{"formula": "Cd₇Hg₂₄Se₃₂Ti", "sg": "Cm", "xc": "r2SCAN+rVV10", "formation energy [eV per atom]": -0.4}
{"formula": "PaB12", "sg": "Fm-3m", "xc": "r2SCAN+rVV10", "formation energy [eV per atom]": -0.3}
{"formula": "Cu₂GeSe₂Te", "sg": "Imm2", "xc": "DFT-r2SCAN", "formation energy [eV per atom]": -0.2}
{"formula": "B₈C₃₁Cu₈N₃₂Pd", "sg": "P1", "xc": "DFT-r2SCAN", "formation energy [eV per atom]": 0.3}
{"formula": "Sc₅Si₄", "sg": "P4₁2₁2", "xc": "DFT-r2SCAN", "formation energy [eV per atom]": -0.8}
{"formula": "PrSiSm", "sg": "I4/mmm", "xc": "r2SCAN+rVV10", "formation energy [eV per atom]": -0.6}
{"formula": "Pb8Ti8O23", "sg": "Pm", "xc": "r2SCAN+U", "formation energy [eV per atom]": -2.5}
{"formula": "Ca₂O₇Si₂Zn", "sg": "P4̄2₁m", "xc": "DFT-r2SCAN", "formation energy [eV per atom]": -3.0}
{"formula": "Sr3Bi2Se6", "sg": "R-3m", "xc": "r2SCAN+rVV10", "formation energy [eV per atom]": -1.5}
{"formula": "PbAu2F8", "sg": "I-4", "xc": "DFT-r2SCAN", "formation energy [eV per atom]": -1.6}
{"formula": "In₁₅O₄₀Pb₈Sc", "sg": "Cm", "xc": "DFT-r2SCAN", "formation energy [eV per atom]": -1.6}
{"formula": "skutterudite Ir₂Se₃Sn₃", "xc": "r2SCAN+rVV10", "formation energy [eV per atom]": -0.5}
{"formula": "stannite CdCu₂SiTe₄", "sg": "I4̄2m", "xc": "DFT-r2SCAN", "formation energy [eV per atom]": -0.2}
{"formula": "orthorhombic N₂SnZn", "sg": "Pna2₁", "xc": "DFT-r2SCAN", "formation energy [eV per atom]": -0.1}
{"formula": "LaMgO₆RuSr", "sg": "P2₁", "xc": "DFT-r2SCAN", "formation energy [eV per atom]": -2.7}
{"formula": "Ba₃InN", "sg": "Pm3̄m", "case": "spin-unpolarized", "xc": "DFT-r2SCAN", "formation energy [eV per atom]": -0.5}